Simulation summary

The (110) surface plane of tetragonal Hf2PtV in P4/mmm (film 6.9 angstroms in thickness) was studied in r2SCAN meta-GGA, where its magnetic moment equals 0.8 μB per atom.

Within HSE06 hybrid DFT, a neutral P-site vacancy (next to 3 Al and 1 In) in monoclinic AlIn2P3 in P2_1 (24-atom simulation cell, with respect to the elemental phases) (remark: doubtful: it includes the strain energy of another functional's geometry) is found to have a formation energy of 3.9 eV.

Within r²SCAN+D4, monoclinic SeTe2Zn3 in Cc is found to have a formation energy of -0.6 eV per atom.

Within DFT (PBEsol), a Pb substitutional on Nb (site 2 of 2) in monoclinic C5Nb6 (sublattice concentration 1/18) is found to have a substitution energy of 6.9 eV.

Within AM05, orthorhombic AlInZr2 in Pmmm (remark: without LO-TO splitting) is found to have a highest zone-center phonon of 276 cm⁻¹.

Within HISS, the (100) surface of MoMn2B4 in Immm (7.5 Å film) is found to have a density of states within about 0.2 eV of the Fermi level of 0.214 states/eV per atom, a spin polarisation near the Fermi level of 3.26 % and a largest spin moment on one atom of 3.461 μB.

Within HSE06 hybrid DFT, a (100) film of VGeSb (about 7 Å thick (on the ordered crystal's own axes), with Nb for the outermost V) is found to have a magnetic moment of 0.3 μB per atom.

A neutral Cs vacancy (site 2 of 2) in Cs3Li2Br5 in Imm2 (30-atom cell, from the pure elements) was studied in r2SCAN meta-GGA, where its formation energy equals 5.1 eV.

Within HSE06 hybrid DFT, monoclinic Al8AsB2P2Sb7 in Pm (remark: doubtful: it includes the strain energy of another functional's geometry) is found to have a formation energy of -0.1 eV per atom.

Within r2SCAN meta-GGA, the (100) surface plane of tetragonal FeNbNi2 in I4/mmm (film 5.4 angstroms in thickness) is found to have a magnetic moment of 0.6 μB per atom.

The (101) surface plane of tetragonal Pd5Zn4Zr in P4/mmm (film 11.8 angstroms in thickness) was studied in DFT (PBEsol) (remark: doubtful), where its density of states within about 0.2 eV of the Fermi level equals 0.460 states/eV per atom.

Within r²SCAN+SOC, a neutral C interstitial in Sr2NiCuAs2 in P-6m2 (24-atom cell) (remark: doubtful) is found to have a density of states within about 0.4 eV of the Fermi level of 0.329 states/eV per atom.

The (110) surface of SrReO3 in C2/m (15.6 Å film) was studied in LAK, where its computed band gap equals 1.0 eV.

tetragonal Al4NiPt in P4/mmm was studied in r2SCAN meta-GGA, where its density of states within about 0.4 eV of the Fermi level equals 0.402 states/eV per atom.

The (100) surface of CoPt2Cu4 in Immm (4.0 Å film) was studied in r²SCAN+rVV10, where its work function equals 4.7 eV.

A thin (110)-oriented layer of AlNiP (slab thickness of about 12 Å, indexed in the ordered cell, Al atoms nearest the surface replaced with In) was studied in DFT (PBEsol), where its density of states within about 0.2 eV of the Fermi level equals 0.381 states/eV per atom.

Within HSE06 hybrid DFT, orthorhombic GeO8Ti2Zr in Cmm2 is found to have a lattice constant a of 6.467 Å, a lattice constant b of 6.559 Å, a lattice constant c of 6.027 Å, a density of 5.035 g/cm³, a mean distance to the nearest neighbour of 1.929 Å and a shortest distance between two atoms of 1.902 Å.

Within DFT (PBEsol), a Pb substitutional on Ge in tetragonal AlCoGe in P4/nmm (sublattice concentration 1/8) is found to have a substitution energy of 1.6 eV.

Within DFT (PBEsol), a Ga substitutional on Al in cubic AlPd in P2_13 (sublattice concentration 1/16) is found to have a substitution energy of 0.5 eV.

Within SOGGA11, a Sb substitutional on Sn in hexagonal NbNiSn in P6_3/mmc (sublattice concentration 1/12) is found to have a density of states within about 0.4 eV of the Fermi level of 0.985 states/eV per atom.

Within HSE06 hybrid DFT, the (11-20) surface plane of trigonal AlMo2N4W in P3m1 (film 5.9 angstroms in thickness) (remark: doubtful: it includes the strain energy of another functional's geometry) is found to have a surface energy of 1.2 J/m².

A neutral Ga vacancy (site 5 of 5) in Ga5Al2P5As2 in Cm (28-atom cell, from the pure elements) was studied in DFT-LDA, where its formation energy equals 4.4 eV.

The (110) surface plane of tetragonal AsLa2P in P4/mmm (film 9.1 angstroms in thickness) was studied in HSE06 hybrid DFT, where its computed smallest direct gap equals 0.216 eV.

The (100) surface plane of tetragonal IrO4Rb4 in I4/m (film 4.1 angstroms in thickness) was studied in HISS (remark: not the ground state; doubtful: it includes the strain energy of another functional's geometry), where its surface energy equals 0.4 J/m².